Simulation summary

crystal  symmetry  case  theory  remark  result
WC (tungsten carbide)  #187  Si randomly substituted for W, W-site fraction 12%, overall site fraction 5.9/100  DFT (PBEsol)  some light atoms bonded to each other  typical nearest-neighbor distance d(Si–Si) 3.27 Å; typical shortest Si–W distance for each Si atom 2.67 Å; typical shortest Si–C distance for each Si atom 2.04 Å; typical nearest-neighbor distance d(W–W) 2.81 Å; typical shortest W–C distance for each W atom 2.16 Å; typical nearest-neighbor distance d(C–C) 2.79 Å
amorphous Ta48Si12N40  -  melt-quenched  DFT (PBEsol)  a learned potential made the glass  typical Si–Si NN distance 2.62 Å; typical Si→N NN distance 2.96 Å; typical Si→Ta NN distance 2.57 Å; typical N–N NN distance 2.64 Å; typical N→Ta NN distance 2.05 Å; typical Ta–Ta NN distance 2.87 Å
amorphous Mo48Si12C40  -  melt-quenched  DFT (PBEsol)  some light atoms bonded to each other; a learned potential made the glass  typical Si–Si NN distance 2.60 Å; typical Si→C NN distance 2.05 Å; typical Si→Mo NN distance 2.49 Å; typical C–C NN distance 2.62 Å; typical C→Mo NN distance 2.08 Å; typical Mo–Mo NN distance 2.77 Å
HfN (hafnium nitride)  #225  Si randomly substituted for Hf, Hf-site fraction 24%, overall site fraction 12.0/100  DFT (PBEsol)  the lattice partly rebuilt itself on relaxing; not fully relaxed  typical nearest-neighbor distance d(Si–Si) 2.83 Å; typical shortest Si–Hf distance for each Si atom 2.88 Å; typical shortest Si–N distance for each Si atom 1.79 Å; typical nearest-neighbor distance d(Hf–Hf) 3.04 Å; typical shortest Hf–N distance for each Hf atom 2.19 Å; typical nearest-neighbor distance d(N–N) 2.74 Å
Rh₂Si  #62  disorder due to antisite defects, degree of long-range order η = 0.74, 1 for perfect order, 0 for a random alloy  DFT (PBEsol)  the perfect host distorts too  typical nearest-neighbor distance d(Si–Si) 2.79 Å; typical shortest Si–Rh distance for each Si atom 2.37 Å; typical nearest-neighbor distance d(Rh–Rh) 2.66 Å
non-crystalline Ir₆₅Si₃₅  -  amorphized by a melt-quench cycle  DFT (PBEsol)  not fully relaxed; a learned potential made the glass  typical Si–Si NN distance 2.83 Å; typical Si→Ir NN distance 2.36 Å; typical Ir–Ir NN distance 2.69 Å
HfSi (hafnium monosilicide)  #62  random vacancies on the Si sublattice, Si-site fraction 12%, overall site fraction 6.2/100  DFT (PBEsol)  -  typical nearest-neighbor distance d(Si–Si) 2.42 Å; typical shortest Si–Hf distance for each Si atom 2.66 Å; typical nearest-neighbor distance d(Hf–Hf) 3.27 Å
ZrSi (zirconium monosilicide)  #63  disorder due to antisite defects, degree of long-range order η = 0.75, 1 for perfect order, 0 for a random alloy  DFT (PBEsol)  the lattice partly rebuilt itself on relaxing; a cell changed shape, which a film might not allow  typical nearest-neighbor distance d(Si–Si) 2.42 Å; typical shortest Si–Zr distance for each Si atom 2.69 Å; typical nearest-neighbor distance d(Zr–Zr) 3.09 Å
W2N  I41/amd  randomly placed Si atoms on W sites, 12.0 per 100 lattice sites, or 18% of the W sites  DFT (PBEsol)  many defects may have changed form on relaxing; not fully relaxed  typical nearest-neighbor distance d(Si–Si) 2.59 Å; typical shortest Si–N distance for each Si atom 1.86 Å; typical shortest Si–W distance for each Si atom 2.50 Å; typical nearest-neighbor distance d(N–N) 2.70 Å; typical shortest N–W distance for each N atom 2.07 Å; typical nearest-neighbor distance d(W–W) 2.71 Å
RuSi (ruthenium monosilicide)  #221  random vacancies on the Si sublattice, Si-site fraction 6%, overall site fraction 2.8/100  DFT (PBEsol)  -  typical nearest-neighbor distance d(Si–Si) 2.88 Å; typical shortest Si–Ru distance for each Si atom 2.46 Å; typical nearest-neighbor distance d(Ru–Ru) 2.88 Å
non-crystalline YSi  -  amorphized by a melt-quench cycle  DFT (PBEsol)  a learned potential made the glass  typical Si–Si NN distance 2.42 Å; typical Si→Y NN distance 2.82 Å; typical Y–Y NN distance 3.38 Å
Pd₂Si (palladium silicide)  #189  disorder due to antisite defects, degree of long-range order η = 0.76, 1 for perfect order, 0 for a random alloy  DFT (PBEsol)  the lattice partly rebuilt itself on relaxing; a cell changed shape, which a film might not allow; not fully relaxed  typical nearest-neighbor distance d(Si–Si) 2.90 Å; typical shortest Si–Pd distance for each Si atom 2.37 Å; typical nearest-neighbor distance d(Pd–Pd) 2.75 Å
Mo₃Si (trimolybdenum silicide)  #223  Si randomly substituted for Mo, Mo-site fraction 8%, overall site fraction 6.2/100  DFT (PBEsol)  -  typical nearest-neighbor distance d(Si–Si) 2.69 Å; typical shortest Si–Mo distance for each Si atom 2.66 Å; typical nearest-neighbor distance d(Mo–Mo) 2.42 Å
TaN (tantalum nitride)  #187  Si randomly substituted for Ta, Ta-site fraction 6%, overall site fraction 2.9/100  DFT (PBEsol)  -  typical nearest-neighbor distance d(Si–Si) 4.50 Å; typical shortest Si–Ta distance for each Si atom 2.65 Å; typical shortest Si–N distance for each Si atom 2.02 Å; typical nearest-neighbor distance d(Ta–Ta) 2.87 Å; typical shortest Ta–N distance for each Ta atom 2.18 Å; typical nearest-neighbor distance d(N–N) 2.84 Å
W₅Si₃ (pentatungsten trisilicide)  #140  Si randomly substituted for W, W-site fraction 10%, overall site fraction 6.2/100  DFT (PBEsol)  -  typical nearest-neighbor distance d(Si–Si) 2.47 Å; typical shortest Si–W distance for each Si atom 2.50 Å; typical nearest-neighbor distance d(W–W) 2.74 Å
TiN (titanium nitride)  #225  Si randomly substituted for Ti, Ti-site fraction 12%, overall site fraction 5.8/100  DFT (PBEsol)  -  typical nearest-neighbor distance d(Si–Si) 2.91 Å; typical shortest Si–Ti distance for each Si atom 2.95 Å; typical shortest Si–N distance for each Si atom 1.89 Å; typical nearest-neighbor distance d(Ti–Ti) 2.90 Å; typical shortest Ti–N distance for each Ti atom 2.07 Å; typical nearest-neighbor distance d(N–N) 2.80 Å